With r2SCAN meta-GGA, we obtain for PtAu2Sn4 in C2/m a L* value of 85, a CIELAB a* (+ red, − green) of -1, a CIE b* of -2 and a C*ab of 2.

Calculations on GaZn3Mg in P2_1/m with r2SCAN meta-GGA yield a L* value of 90, a CIELAB a* (+ red, − green) of -1, a CIE b* of -3 and a C*ab of 3.